{"formula": "B1 scandium monoselenide", "case": "(110)-oriented surface, 3.8 Å thick", "xc": "BEEF-vdW", "remark": "doubtful: it includes the strain energy of another functional's geometry", "surface energy per unit area [J/m2]": 0.76}